First-principles data

monoclinic Mn2CoPd8 (space group C2/m) by DFT-PBEsol => calculated density 10.95 g/cc, nearest-neighbor distance averaged over all atoms 2.648 angstrom, unit-cell edge length a 13.85 angstrom, unit-cell edge length b 3.833 angstrom, c 6.019 angstrom, β (conventional cell) 104.5 degrees
tetragonal La4Au6CuAgAl8 (space group I-42m) by GAM => V/N 20.9 Å³ per atom
Hf3GaN (space group Cmcm), neutral Ga vacancy, 30-atom cell by DFT-PBEsol => DOS within ~0.4 eV of EF 0.567 states/eV per atom
monoclinic Hf2VTe6 (space group C2/m) by rVV10 => enthalpy of formation -0.57 eV per atom
cubic ZrNiCuAl (space group F-43m) by DFT-r2SCAN => unit-cell edge length a 6.139 angstrom
Sr2AsCl (space group R-3m), (11-20) surface, 11.1 Å film by TASK => electron affinity 0.79 eV
trigonal Ba3ScTi2O9 (space group P-3m1) by DFT-r2SCAN (remark: doubtful) => spin polarization near EF -41.51 %
rhombohedral SbSeCl (space group R-3m), two-dimensional structure, 2L by r2SCAN+D3(BJ) => hole eff. mass (directional harmonic avg.) 1.021 m_e
tetragonal CaRuBN (space group P4/nmm), (100) facet, film thickness 3.6 Å by DFT-PBEsol => surface energy γ 1.81 J/m2
rhombohedral TiPt2Al4 (space group R-3m), (10-11) facet, film thickness 10.9 Å by PBEsol+SOC => calculated electronic band gap 0.00 eV
tetragonal Sr2ScO3Cl (space group P4/nmm), (100) facet, film thickness 4.1 Å by DFT-PBEsol => E_vac − E_VBM 5.41 eV
tetragonal dicobalt boride (Co2B) (space group I4/mcm), As at the Co position, substitution level 1/16 by DFT-r2SCAN => unit-cell edge length a 4.991 angstrom, c 4.204 angstrom, mean dopant-site bond length (CN = 15) 2.496 angstrom, relative change in volume per atom 1.407 %
LaTlI, Ra substituting for La in a sheet, 1 in 8 by DFT-HSE06 (remark: doubtful) => calculated widest DOS gap near the Fermi level EF 0.490 eV, total spin magnetic moment of the cell 0.500 Bohr magnetons, maximum local spin moment 0.034 Bohr magnetons
trigonal Hf3ZrS2Se6 (space group P3m1), neutral vacancy on the Se sublattice (site 6 of 6), 36 atoms per supercell, pure elements as reference by optB88-vdW (remark: doubtful: it includes the strain energy of another functional's geometry) => E_form 3.15 eV
rhombohedral Sc4Zn3Si (space group R-3m), (10-10) facet, film thickness 6.7 Å by DFT-HSE06 => DOS within ~0.2 eV of EF 0.581 states/eV per atom
rhombohedral CdAt2 (space group R-3m), two-dimensional structure, 1L nanosheet by rVV10 (remark: doubtful) => electron band mass 0.20 m_e
tetragonal W2MnB2 (space group P4/mbm), neutral O interstitial defect, cell size N_atoms = 30 by HSEsol (remark: not the ground state; doubtful: the result may have an error that comes from the set-up or the analysis) => maximum local spin moment 3.199 Bohr magnetons
orthorhombic ordered PtGe0.5Si0.5 (space group Pmma), (100) facet, film thickness 4.9 Å by SevenNet-l3i5 (machine-learned potential) => surface energy γ 0.66 J/m2
AgCuAl4 (space group P3m1) by DFT-PBEsol (remark: doubtful) => DOS within ~0.2 eV of EF 0.336 states/eV per atom
ScHf5C6, slab model of the (010) surface, thickness ≈ 10 Å, indexed as {110} in the underlying cubic cell, Zr substituted for the outermost Hf by DFT-PBEsol => nearest-neighbor distance averaged over all atoms 2.225 angstrom, z_max − z_min of the atomic positions 8.031 angstrom, distance from a substituent to the closest unsubstituted atom of the slab 2.179 angstrom
hexagonal Li2IrSi3 (space group P63/mmc), (10-10) facet, film thickness 12.9 Å by HSE12 => work function 3.69 eV
HfCl2Br2 (space group P2/c) by rev-vdW-DF2 => enthalpy of formation -1.84 eV per atom
monoclinic Mg2CdZnS3Te (space group Pm) by PET-MAD-S 1.6 (machine-learned potential) => aggregate shear-wave velocity VS 2.243 km s⁻¹, Debye temperature from elastic constants 257.2 K
triclinic Pb3Te2Br2 (space group P-1) by DFT (LDA) (remark: doubtful) => hole eff. mass (directional harmonic avg.) 0.419 m_e